DFT (r2SCAN) predicts that interstitial O in a non-crystalline In-Ga-Zn mixed oxide (In:Ga:Zn = 1:3:2 by moles of metal) (charge 0, as a peroxide ion, with O bonded to Ga at 1.87 Å, Zn at 2.13 Å, In at 2.46 Å, and O bonded to In at 2.18 Å, In at 2.26 Å) (remark: a learned potential made the glass) has an oxygen–oxygen bond length of 1.503 Å, a highest harmonic frequency from a partial Hessian of the defect atoms only of 844 1/cm and an average Bader charge of those O atoms of -0.71 e.